DFT results

Formula	System	Method	Remark	Si-29 contact hyperfine constant [MHz]	Anisotropic ²⁹Si hyperfine constant b (A∥ = a + 2b) [MHz]
Si	substitutional nickel dopant (Ni_Si), charge -1, spin 1/2, about Cs symmetry, nucleus: Si with 4 Si at 2.36 Å, 5.98 Å from the atom with the most spin, mean of 2 alike	DD-PBE0 on HSE06 geometries	not the lowest state that a search found; the ground state is unsure; the isotropic part lacks core polarization	-21.1	-3.50